MgRh3In2 (space group P4/mmm, No. 123), (110) surface, thickness t = 9.0 Å by r2SCAN meta-GGA → mean NN distance 2.696 Å, slab thickness between the outermost nuclei 7.062 Å, shortest interatomic contact 2.651 Å
BaSrPt (space group F-43m), (110) surface, 10.5 Å film by r2SCAN meta-GGA → mean NN distance 3.101 Å, slab thickness between the outermost nuclei 8.330 Å, shortest interatomic contact 3.002 Å
Nb8Fe (space group Fmmm, No. 69), (001) surface, thickness t = 13.6 Å by GGA-PBEsol → mean NN distance 2.691 Å, slab thickness between the outermost nuclei 11.27 Å, shortest interatomic contact 2.621 Å
Sc2HfPd3Ge3 (space group Amm2, No. 38), (010) surface, thickness t = 17.4 Å by r2SCAN meta-GGA → mean NN distance 2.631 Å, slab thickness between the outermost nuclei 16.26 Å, shortest interatomic contact 2.522 Å
ScZr2Au6 (space group C2/m, No. 12), (010) surface, thickness t = 15.3 Å by r2SCAN meta-GGA → mean NN distance 2.871 Å, slab thickness between the outermost nuclei 12.81 Å, shortest interatomic contact 2.856 Å
ordered WGe0.5Si1.5 (space group Immm, No. 71), (010) surface, thickness t = 4.0 Å by r2SCAN meta-GGA → mean NN distance 2.506 Å, slab thickness between the outermost nuclei 2.798 Å, shortest interatomic contact 2.405 Å
ZrNbCGe (space group P-3m1, No. 164), (11-20) surface, thickness t = 4.9 Å by r2SCAN meta-GGA → mean NN distance 2.276 Å, slab thickness between the outermost nuclei 3.374 Å, shortest interatomic contact 2.079 Å
Fe2Pd8Al (space group C2/m), (100) surface, 13.2 Å film by r2SCAN meta-GGA → mean NN distance 2.563 Å, slab thickness between the outermost nuclei 11.83 Å, shortest interatomic contact 2.459 Å
CsLiSeO4 (space group F-43m, No. 216), (110) surface, thickness t = 14.4 Å by HSE06 hybrid DFT → mean NN distance 1.879 Å, slab thickness between the outermost nuclei 13.32 Å, shortest interatomic contact 1.615 Å
TiMoSi (space group Pnma, No. 62), (001) surface, thickness t = 8.0 Å by r2SCAN meta-GGA → mean NN distance 2.514 Å, slab thickness between the outermost nuclei 6.355 Å, shortest interatomic contact 2.474 Å
Ti4FeZn (space group P4/mmm, No. 123), (101) surface, thickness t = 11.3 Å by GGA-PBEsol → mean NN distance 2.572 Å, slab thickness between the outermost nuclei 10.35 Å, shortest interatomic contact 2.255 Å
Hf5Fe4Cu (space group P4/mmm, No. 123), (101) surface, thickness t = 9.1 Å by r2SCAN meta-GGA → mean NN distance 2.578 Å, slab thickness between the outermost nuclei 8.130 Å, shortest interatomic contact 2.447 Å
MgFe6Ge4 (space group R-3m), (0001) surface, 13.0 Å film by r2SCAN meta-GGA → mean NN distance 2.532 Å, slab thickness between the outermost nuclei 12.22 Å, shortest interatomic contact 2.482 Å
BaMgAsF (space group P4/nmm, No. 129), (100) surface, thickness t = 6.5 Å by HSE06 hybrid DFT → mean NN distance 2.550 Å, slab thickness between the outermost nuclei 4.502 Å, shortest interatomic contact 2.495 Å
Pd8Ag (space group I4/mmm), (110) surface, 11.7 Å film by r2SCAN meta-GGA → mean NN distance 2.761 Å, slab thickness between the outermost nuclei 9.806 Å, shortest interatomic contact 2.753 Å
Cu2ZrSSeTe (space group C2/m), (001) surface, 7.0 Å film by HSE06 hybrid DFT → mean NN distance 2.429 Å, slab thickness between the outermost nuclei 5.663 Å, shortest interatomic contact 2.359 Å